Simulation summary

Calculations on Sm3Ir3O11 (space group Pn-3) with r2SCAN yield a density of 9.79 g/cm³ and an energy above competing phases of 28 meV/atom.
Calculations on HfOsB2 (space group Pnma) with r2SCAN yield a density of 14.26 g/cm³, a cohesive energy of 7.43 eV/atom and a states at Fermi level of 0.206 per eV per atom.
With r2SCAN, we obtain for Y5N4 (space group #164) a density of 5.50 g/cm³, an energy above competing phases of 14 meV/atom, a cohesive energy of 6.14 eV/atom and a states at Fermi level of 0.21 per eV per atom.
Calculations on ZrMnAu2 (space group P63/mmc) with r2SCAN yield a density of 11.87 g/cm³, an energy above competing phases of 91 meV/atom, a cohesive energy of 4.39 eV/atom and a states at Fermi level of 0.52 per eV per atom.